DFT results

Calculations on GeSi5N8 (Pm) (+6.75% shear strain between [010] and [001]) with GGA-PBEsol yield an orientationally averaged effective hole mass (harmonic average) of 1.058 m_e, an E(ε) − E(0) of 13.61 meV atom⁻¹ and a shearing stress of 5.974 GPa. With PW91, we obtain for CoPdRu<sub>2</sub> (P4/mmm, No. 123) (on the lattice of Fe2CoPd) an average DOS within approximately ±0.2 eV of the Fermi level of 1.385 states/eV per atom, a ⟨v<sub>F</sub>⟩ of 3.150 10⁵ m/s, a spin polarisation near the Fermi level of -17.98 % and a maximum local spin moment of 1.215 Bohr magnetons. Calculations on Nb<sub>3</sub>S<sub>8</sub>W (Imm2, No. 44) with SCAN yield a theoretical energy gap of 0.00 eV. Calculations on Ga<sub>3</sub>N<sub>4</sub>Sb (Pm, No. 6) with PET-MAD-S 1.6 (machine-learned potential) yield a V/N of 12.9 Å³/atom. With GGA-PBE, we obtain for hcp Ir (+3% biaxial strain in the (11-20) plane, other dimensions held) an avg. NN distance r<sub>NN</sub> of 2.748 angstrom, a shortest Ir–neighbor distance in the first coordination shell of 2.748 angstrom and a longest Ir–X distance (X = first-shell neighbor) of 2.810 angstrom. With GGA-PBEsol, we obtain for fluorite-type Ga<sub>2</sub>Pt (Fm-3m, No. 225) (on the lattice of PtAl2) an average DOS within approximately ±0.2 eV of the Fermi level of 0.370 states/eV per atom, a ⟨v<sub>F</sub>⟩ of 10.81 10⁵ m/s, a Hill shear modulus of 22.32 GPa, a Hill-averaged Young's modulus of 63.57 GPa, a C<sub>11</sub> of 159.9 GPa and a C<sub>12</sub> of 128.9 GPa. Calculations on Ag<sub>2</sub>KS<sub>4</sub>Ta (I-42m, No. 121) with GGA-PBE yield a bulk elastic modulus of 32 GPa. With PET-OMat-S (machine-learned potential), we obtain for AlGa<sub>5</sub>Sb<sub>6</sub> (R3, No. 146) a formation energy from the elements of -0.14 eV per atom.